DFT results

[r2SCAN+rVV10] RbW3Te3 (P63/m): modulus of rigidity = 22 GPa, E = 55 GPa
[r2SCAN meta-GGA] B6K2Ni9 (R-3c): modulus of rigidity = 45 GPa, E = 123 GPa
[r2SCAN meta-GGA] ordered MgSe0.8125S0.1875 (P63/mmc): modulus of rigidity = 39 GPa, E = 98 GPa
[r2SCAN meta-GGA] V2AsSe (P-6m2): modulus of rigidity = 62 GPa, E = 152 GPa
[r2SCAN+rVV10] Au7F48HgSb7Tc (P-1): modulus of rigidity = 6 GPa, E = 17 GPa
[r2SCAN meta-GGA] Maddrell's salt (NaO3P): modulus of rigidity = 28 GPa, E = 69 GPa
[r2SCAN meta-GGA] Heusler MnRu2Si (Fm-3m): modulus of rigidity = 144 GPa, E = 364 GPa
[r2SCAN meta-GGA] Ni3Sb (Pmmn): modulus of rigidity = 58 GPa, E = 157 GPa
[DFT-LDA] Ir4Ta3Zn (P2/m): modulus of rigidity = 102 GPa, E = 273 GPa
[r2SCAN meta-GGA] Al6Mo8ReN18 (Amm2): modulus of rigidity = 202 GPa, E = 491 GPa
[r2SCAN meta-GGA] Ca2DyO6Ta (P21/c): modulus of rigidity = 85 GPa, E = 215 GPa
[r2SCAN meta-GGA] Al6SnO11 (C2/m): modulus of rigidity = 89 GPa, E = 228 GPa
[DFT (PBEsol)] NiPt3Sn4 (P-3m1): modulus of rigidity = 50 GPa, E = 134 GPa
[r2SCAN+rVV10] C5Si3 (P-43m): modulus of rigidity = 233 GPa, E = 536 GPa
[r2SCAN meta-GGA] SrScGaGeO6 (P21/c): modulus of rigidity = 60 GPa, E = 153 GPa
[r2SCAN meta-GGA] AuGa2Ti (P4/mmm): modulus of rigidity = 51 GPa, E = 136 GPa